Computed values

DFT-r2SCAN predicts that La2TiIr4Si3 (P-4m2) has a ⟨V_Bader⟩(La) of 19.7 Å3, a ⟨V_Bader⟩(Ti) of 10.3 Å3, a ⟨V_Bader⟩(Ir) of 23.2 Å3 and a ⟨V_Bader⟩(Si) of 12.5 Å3.

r2SCAN+rVV10 predicts that ReSe2Cl12 (Fdd2) has a ⟨V_Bader⟩(Re) of 13.3 Å3, a ⟨V_Bader⟩(Se) of 14.4 Å3 and a ⟨V_Bader⟩(Cl) of 28.1 Å3.

r2SCAN+rVV10 predicts that YAgPo2 (P-421m) has a ⟨V_Bader⟩(Y) of 17.0 Å3, a ⟨V_Bader⟩(Ag) of 24.7 Å3 and a ⟨V_Bader⟩(Po) of 41.6 Å3.

r2SCAN+rVV10 predicts that In5Br3Cl2 (C2/m) has a ⟨V_Bader⟩(In) of 27.1 Å3, a ⟨V_Bader⟩(Br) of 32.4 Å3 and a ⟨V_Bader⟩(Cl) of 28.6 Å3.

DFT-r2SCAN predicts that CaCuAlGe2 (I-4m2) has a ⟨V_Bader⟩(Ca) of 14.0 Å3, a ⟨V_Bader⟩(Cu) of 16.0 Å3, a ⟨V_Bader⟩(Al) of 8.5 Å3 and a ⟨V_Bader⟩(Ge) of 26.9 Å3.

DFT-r2SCAN predicts that Hg2MoO3(SeO3) (Pbcm) has a ⟨V_Bader⟩(Hg) of 24.2 Å3, a ⟨V_Bader⟩(Mo) of 9.2 Å3, a ⟨V_Bader⟩(Se) of 16.1 Å3 and a ⟨V_Bader⟩(O) of 14.0 Å3.

DFT-r2SCAN gives Ti4MoRu3 (P4/mmm) a ⟨V_Bader⟩(Ti) of 9.4 Å3, a ⟨V_Bader⟩(Mo) of 20.1 Å3 and a ⟨V_Bader⟩(Ru) of 20.0 Å3.

r2SCAN+rVV10 gives BaAg3Te3 (P6_3/m) a ⟨V_Bader⟩(Ag) of 21.7 Å3, a ⟨V_Bader⟩(Ba) of 27.2 Å3 and a ⟨V_Bader⟩(Te) of 39.3 Å3.

DFT-r2SCAN predicts that Sc7Ir2Te2 (Imm2) has a ⟨V_Bader⟩(Sc) of 13.2 Å3, a ⟨V_Bader⟩(Ir) of 38.7 Å3 and a ⟨V_Bader⟩(Te) of 36.4 Å3.

DFT-r2SCAN gives Hf4Fe5Al (P4/mmm) a ⟨V_Bader⟩(Hf) of 14.1 Å3, a ⟨V_Bader⟩(Fe) of 17.2 Å3 and a ⟨V_Bader⟩(Al) of 7.8 Å3.

DFT-r2SCAN predicts that Ag3US4 (P2/c) has a ⟨V_Bader⟩(Ag) of 18.2 Å3, a ⟨V_Bader⟩(U) of 18.4 Å3 and a ⟨V_Bader⟩(S) of 22.5 Å3.

DFT-r2SCAN gives BaSr4Mg5 (P4/mmm) a ⟨V_Bader⟩(Ba) of 36.1 Å3, a ⟨V_Bader⟩(Sr) of 25.9 Å3 and a ⟨V_Bader⟩(Mg) of 47.9 Å3.